Relaxed structures from a DFT study of C on O's site next to Sc on Hf's site in HfO2 (P21/c); on the O site with 3 Hf at a mean 2.08 Å

They can include metastable forms, forms that only their symmetry keeps from distorting, and reference structures, such as a clean host or a free molecule. Many lattices were held, and may come from another functional. Learned potentials proposed many of the starting structures, and made any amorphous part.

A supercell with the defect (1 C, 47 Hf, 95 O and 1 Sc atoms, charge +2, net moment 1 μB), relaxed in HSE06:
144
Lattice="-4.2489 10.3633 -5.2169 4.2489 10.3633 5.2169 11.0918 -5.1816 -5.2374" pbc="T T T"
Sc 7.644 5.25 -8.933
O 6.177 6.481 -7.87
O 6.626 3.826 -7.72
O 6.622 9.026 -7.745
C 8.967 6.915 -7.347
O 8.459 0.886 -7.057
O 3.347 6.046 -7.029
O 8.434 11.078 -6.96
Hf 5.04 4.93 -6.759
Hf 5.056 10.171 -6.779
O 9.153 8.112 -6.605
Hf 7.29 2.384 -6.31
Hf 2.183 7.57 -6.312
Hf 7.043 7.566 -6.29
O 9.062 -1.731 -6.034
O 3.888 3.44 -6.016
O 8.971 3.577 -6.018
O 3.926 8.633 -6.026
O -1.216 8.675 -5.988
O 5.737 1.242 -5.358
O 10.839 1.257 -5.356
O 10.865 11.608 -5.368
O 5.656 6.402 -5.294
O 10.878 6.397 -5.328
O 0.618 6.46 -5.337
O 5.73 11.605 -5.344
O 0.603 11.653 -5.319
O 6.197 3.915 -5.109
O 1.102 9.131 -5.106
O 6.218 9.092 -5.126
O 8.052 6.841 -4.577
O 8.058 1.723 -4.449
O 2.911 6.915 -4.396
O 2.938 12.087 -4.436
O 8.032 12.086 -4.436
Hf 9.797 -2.384 -4.151
Hf 9.746 13.153 -4.168
Hf 4.633 2.796 -4.137
Hf 9.763 2.819 -4.149
Hf 9.784 7.872 -4.135
Hf -0.485 8.02 -4.126
Hf 4.613 7.981 -4.105
Hf -0.34 13.231 -4.089
Hf 4.661 13.169 -4.143
Hf 6.873 0.216 -3.722
Hf 12.005 0.21 -3.724
Hf 1.744 5.412 -3.705
Hf 6.856 5.374 -3.686
Hf 12.017 5.374 -3.695
Hf 1.792 10.586 -3.701
Hf 6.879 10.574 -3.711
Hf 11.952 10.575 -3.731
Hf 6.87 15.761 -3.708
O 8.598 9.434 -3.545
O -2.172 12.258 -3.466
O 8.594 -0.872 -3.444
O 3.438 4.277 -3.371
O 8.574 4.298 -3.401
O 3.486 9.498 -3.407
O 3.493 14.686 -3.424
O 8.583 14.664 -3.434
O -1.644 9.552 -3.349
O 10.406 11.681 -2.759
O 5.303 1.336 -2.731
O 10.442 1.346 -2.74
O 0.188 6.528 -2.727
O 5.283 6.496 -2.699
O 10.43 6.51 -2.736
O 0.308 11.719 -2.717
O 5.313 11.69 -2.731
O 5.309 16.892 -2.737
O 5.787 -1.324 -2.507
O 0.632 3.864 -2.535
O 5.77 3.851 -2.5
O 10.898 3.854 -2.516
O 0.686 9.033 -2.485
O 5.793 9.015 -2.515
O 10.903 9.005 -2.531
O 0.727 14.222 -2.516
O 5.788 14.207 -2.509
O 7.642 6.094 -1.862
O 7.612 0.882 -1.839
O 2.469 6.004 -1.767
O 12.747 6.043 -1.812
O 2.534 11.228 -1.787
O 7.628 11.214 -1.849
O 2.514 16.442 -1.822
O 2.465 0.882 -1.734
Hf 9.344 10.135 -1.57
Hf -0.841 15.39 -1.613
Hf 4.213 -0.194 -1.523
Hf 4.192 4.947 -1.508
Hf -0.93 5.004 -1.54
Hf 9.333 4.957 -1.532
Hf -0.815 10.117 -1.523
Hf 4.237 10.147 -1.521
Hf 4.234 15.347 -1.538
Hf 1.257 2.452 -1.204
Hf 6.445 2.381 -1.1
Hf 11.547 2.361 -1.101
Hf 1.335 7.549 -1.069
Hf 6.442 7.56 -1.095
Hf 11.579 7.555 -1.085
Hf 1.351 12.723 -1.084
Hf 6.432 12.721 -1.097
Hf 1.338 17.937 -1.069
O 13.273 3.423 -0.867
O 8.151 3.473 -0.807
O 3.063 8.619 -0.81
O 8.166 8.654 -0.827
O 3.025 13.852 -0.811
O 3.01 3.36 -0.711
O -0.071 1.295 -0.089
O 4.875 6.443 -0.101
O 10.012 6.436 -0.125
O 4.868 11.626 -0.119
O 0.283 3.927 0.106
O 10.473 3.91 0.091
O 5.378 3.951 0.091
O 0.251 9.088 0.113
O 5.364 9.117 0.11
O 10.482 9.102 0.086
O 0.064 14.268 0.055
O 5.347 14.302 0.095
O 0.191 19.448 0.087
O 7.205 6.913 0.774
O 12.344 6.881 0.785
O 2.05 12.109 0.81
O 7.173 12.068 0.799
O 2.051 17.286 0.817
O 2.029 6.965 0.853
Hf 3.767 13.187 1.05
Hf 3.793 7.993 1.073
Hf 8.911 8.008 1.067
Hf 6.054 5.427 1.514
Hf 6.005 10.572 1.532
O 2.741 4.482 1.694
O 2.653 9.525 1.8
O 7.719 9.498 1.823
O 2.58 14.688 1.789
O 4.441 6.517 2.516
O 4.432 11.717 2.477
O 4.929 9.029 2.719
Hf 3.376 10.142 3.699
